B2GP-PLYP-D3(BJ)//ωB97X-D3(BJ) gives gaseous TiF(OH)2 (name: fluorodihydroxotitanium) (remark: not checked against measurements) a vertical ionization energy of 8.17 eV, an adiabatic ionization energy of 7.89 eV, a vertical electron affinity of 0.17 eV, an adiabatic electron affinity of 0.34 eV and an anion vertical detachment energy of 0.90 eV.

transition-state theory on optB88-vdW//r²SCAN+rVV10 gives the reaction [C4H9S]* + RuCp2 → C5H5* + [C4H9S]Ru(C5H5) (RuCp2 = bis(cyclopentadienyl)ruthenium) at a full inhibitor layer of butanethiol (bound by BuSH → C4H9S* + ½ H2; 5.6 per nm²) on bare (100) face of TiN (1.78 nm² periodic slab, gas held at 10 Pa) (remark: not checked against measurements; from a constrained structure, not a true saddle; the final products' energy is unknown; the reference layer relaxed to a lower form; with estimated vibrations) a log10 of the net rate per site in s⁻¹, ignoring competing reactions (150 °C) of -77.5, a log10 of the net rate per site in s⁻¹, ignoring competing reactions (250 °C) of -62.6 and a log10 of the net rate per site in s⁻¹, ignoring competing reactions (350 °C) of -52.5.

HSE06 on r²SCAN geometries predicts that an O atom (bonded to 1 In, 1 Ga and 1 Zn; 1.47 Å from the defect) at interstitial H (charge -1; as a hydroxyl; nearest metals In at 2.3 Å, Ga at 2.5 Å, In at 2.5 Å, Ga at 2.8 Å and Zn at 3.0 Å) in a-InGaZnO4 obtained at a quenching rate of 3 K ps⁻¹ (remark: such values missed their lab check; a learned potential made the glass; metals trap two of the electrons, and in HSE06 such forms are almost never as stable as charge +1) has a quadrupole coupling C_Q of ¹⁷O of 2.96 MHz.

DFT (LDA) gives polar orthorhombic (Pca21) ZrO2 with Si on 6.25% of the cation sites (in-plane lattice fixed to the polar phase's (111) plane at +1% biaxial strain, most stable orientation of this phase, one Zr30Si2O64 special quasirandom structure) (remark: not checked against measurements; the best-oriented polar phase is strongly distorted) a shortest edge of the pseudocubic cell of 5.017 Å, a middle edge of the pseudocubic cell of 5.028 Å and a longest edge of the pseudocubic cell of 5.236 Å.

DD-RSH-CAM gives a Pd_Y center in cubic yttrium oxide (8a site, CN = 6 (O), d_avg = 2.28 Å) (remark: a further charge may be stable) a highest stable charge of 1 e and a lowest stable charge of -3 e.

DD-RSH-CAM gives a Mn_i center in anatase titanium dioxide (remark: a lower state may be missing; the carriers may be the host's own; a charge may not be stable; a further charge may be stable; this method missed its lab check) a highest stable charge of 7 e.

rev-vdW-DF2 gives H at the coincidence interface of Ru(0001) with two sheets of graphene (solute density one per 0.82 nm², 13:16 coincidence cell, 13.9° rotation, graphene strained by -1% and -1%) (remark: the same calculation in r2SCAN missed its lab check; an idealized interface, with no sites tried inside the graphene) a Rice-Wang change in the work of separation per solute atom (negative if embrittling) (solute on the Ru fracture surface) of -0.43 eV.

ωB97M-V//r²SCAN+rVV10 gives HCOOH adsorbed on amorphous SiO2 with 4.1 OH per nm² (1.45 nm² cell) (remark: not checked against measurements; one patch of a glass that a learned potential made; the slab has a lower form) a molecular adsorption energy (negative if bound) of -0.86 eV.

ωB97M-V//ωB97X-D3(BJ) predicts that dissociative electron capture by gaseous SiF3(OAc) to give SiF2(OAc)⁻ and atomic fluorine (remark: not checked against measurements) has a thermochemical threshold energy at 0 K of 4.37 eV.

hybrid DFT (HSE06) predicts that a vacancy of Si in HfSiO4 (I41/amd) (charge +1, spin 3/2, about Cs symmetry) (remark: this charge is never the stable one; a lower, rearranged state exists; the state is in doubt; the ground state is unsure) has a net spin on all the Hf atoms of -0.03 electrons, a net spin on all the O atoms of 3.04 electrons and a net spin on all the Si atoms of -0.01 electrons.

r²SCAN on r²SCAN+rVV10 geometries predicts that one Xe atom in Si44N62H26 model of a-SiN:H with 20% hydrogen content (diffusion bottleneck in one simulation cell, ring of 7 Si + 7 N, center 1.38 Å from the nearest unperturbed host atom, closest contact d(Xe–H) = 2.28 Å) (remark: not checked against measurements; the glass is a bond-switching model; bonds of the glass change) has a barrier to permeation (highest point of the easiest path through the glass, relative to the free gas) of 6.82 eV.

harmonic transition-state theory on RPBE//rev-vdW-DF2 predicts that the reaction Al(Cp)* → Al* + (Cp)* on Al/Sc-terminated Al3Sc(111) has a log10 of the forward rate constant in s⁻¹ (200 °C) of 4.2, a log10 of the forward rate constant in s⁻¹ (300 °C) of 5.6, a log10 of the forward rate constant in s⁻¹ (400 °C) of 6.5, a log10 of the backward rate constant in s⁻¹ (300 °C, per site at unit coverages) of 5.9 and a log10 of the reaction probability per collision from the gas (300 °C) of -0.3.

ωB97M-V//ωB97X-D3(BJ) predicts that the gas-phase dissociative electron attachment e⁻ + Ta(NMe2) → Ta + NMe2⁻ (remark: not checked against measurements; an atom's spin-orbit lowering may be too small) has a thermochemical threshold energy at 0 K of 2.94 eV.

r²SCAN+rVV10 gives the reaction Si-C + H2O → Si-OH + H-C of one molecule with one Si-C bond in amorphous SiOCN containing 11 atomic percent hydrogen (modeled as Si40O40N18C10H14) (Si–C scission at a site chosen as representative, 1.86 Å bond, target Si bound to 2 O, 1 N and 1 C, leaving-group C to 2 H and 2 Si at 109°, 110° and 112° to the cleaved bond) (remark: this method missed its lab check on reaction energies; the glass is a bond-switching model) a free energy of reaction (each gas at 1 bar, 25 °C) of 0.29 eV, a free energy of reaction (each gas at 1 bar, 400 °C) of 0.91 eV and a free energy of reaction (each gas at 1 bar, 900 °C) of 1.72 eV.

DFT (r2SCAN) gives O-substituted wurtzite AlN (anion-site fraction 6.25%) with compensating cation vacancies (cation-site fraction 2.08%) ((0001) film at -3% biaxial strain, Al47N45O3 cell, single domain) (remark: the same calculation in r2SCAN+rVV10 missed its lab check) a piezoelectric constant d33,f of a clamped film (along its normal) of 2.13 pm/V.

r²SCAN ΔSCF on r²SCAN+rVV10 geometries predicts that an I atom (bonded to Hf) of intact adsorbed HfI4 on Ru(0001) with a quarter monolayer of atomic oxygen adsorbed at hcp hollows in a (2×2) arrangement (areal coverage of 0.99 per square nanometer) (remark: its lab check passed, but had no case like this; partly dissociated, with a bond stretched by over 18%; a bond of the surface opens) has a core-level I 3d5/2 binding energy (from the Fermi level, calibrated to one measured line) of 619.15 eV.

PBEsol ΔSCF on r²SCAN geometries predicts that an As_B center in cubic boron arsenide (F-43m, cubic) (charge 0, atom: As with 4 As at 2.40 to 2.43 Å, part of the defect) (remark: such values missed their lab check) has a core-level As 3d binding-energy shift (relative to the perfect crystal) of -0.28 eV.

HSE06 on r²SCAN geometries gives an O atom (bonded to 5 Zn; 3.94 Å from the defect) at interstitial H (charge -1; as a hydroxyl; nearest metals Ga at 2.4 Å, Zn at 2.5 Å, Zn at 2.5 Å, Zn at 2.6 Å and Zn at 3.0 Å) in amorphous oxide of Ga and Zn in the atomic ratio 1:5 (remark: such values missed their lab check; a learned potential made the glass; it may ionize in a larger cell; metals trap two of the electrons, and in HSE06 such forms are almost never as stable as charge +1; includes a lasting rearrangement of the glass) a quadrupole coupling C_Q of ¹⁷O of 1.77 MHz.

ωB97M-V//PBE0-D3(BJ) predicts that the gas-phase reaction Zn(C2H5)(acac) → Zn(C2H5)(CH3) + CH3C(O)CHCO (acac: acetylacetonate) (remark: this method missed its lab check on main-group barriers; a bond opens before this saddle, over an unknown barrier) has an activation enthalpy at 298 K (one step) of 245.0 kJ/mol.

PBEsol on rescaled r²SCAN geometries predicts that a free-standing (110) slab, 0.84 nm thick, of ruthenium aluminide (RuAl) (Pm-3m, cubic) (4 ML thick) (remark: functionals differ widely on its moments) has a density of states at the Fermi level of 0.862 states/(eV atom).

hybrid DFT (HSE06) gives a Ru_i center in α-alumina (total magnetic moment 1 μB for q = +1 and 2 μB for q = 0) (remark: the spin is unsure) a transition level above valence band (+1/0) of 6.22 eV and a transition level below conduction band (+1/0) of 1.90 eV.

DFT (r2SCAN) gives Si substituting for W at the (211) twin boundary in C11b WSi2 (areal concentration: one antisite defect in every 0.85 nm²) (remark: not checked against measurements) a Rice-Wang change in the work of separation per antisite atom (negative if embrittling) (antisite atom at its most stable site on either fracture surface) of -2.46 eV, a change in the work of separation per area (antisite atom at its most stable site on either fracture surface) of -0.46 J/m² and a free-surface segregation energy from a substitutional site in bulk WSi2 (negative if bound) (antisite atom at its most stable site on either fracture surface) of -5.03 eV.

HSE06 on r²SCAN geometries predicts that an O atom (neighbours In at 2.14 Å (which has 5 O), In at 2.23 Å (6 O), In at 2.27 Å (6 O), In at 2.34 Å (4 O); 4.75 Å from the defect) at an O vacancy holding one H (charge 0; as H on metal; the missing O was bonded to 3 In and 1 Zn; nearest metals Zn at 2.1 Å, In at 2.1 Å, In at 2.2 Å, In at 2.4 Å and In at 3.4 Å) in amorphous In-Zn oxide (In:Zn = 5:1) (remark: a learned potential made the glass; it may ionize in a larger cell; this form is never the stable one in HSE06) has a net s spin on the atom (in its PAW sphere) of 0.007 electrons and a net p spin on the atom (in its PAW sphere) of 0.049 electrons.

HSE06 + transition-state theory with a kT/h prefactor gives a C dangling bond (backed by three Si) near the interface of SiO2 on the polar faces of 4H-SiC (0.8 Å into the 4H-SiC from interface 2, the C face, (000-1), of 4H-SiC against SiO2, total charge +1, reaction: C-H → bare C + H in a nearby bond) (remark: one path at one site in one model; this method missed its lab check) a log10 of the zero-point-corrected reverse rate per second (at 125 °C) of 4.1 and a log10 of the zero-point-corrected reverse rate per second (at 400 °C) of 7.9.